{"formula": "gaseous MnCl(CO)⁺", "case": "sextet, cation of: carbonylchloromanganese", "xc": "ωB97X-D3(BJ)", "Mn-Cl distance [Å]": 2.108, "Mn-C distance [Å]": 2.245, "C-Mn-Cl angle [degrees]": 179}